First-principles data

Na₃SrMnN₃ (space group R3̄, rhombohedral), neutral V_N, nitrogen-rich environment / DFT (r2SCAN) / formation enthalpy 1.99 eV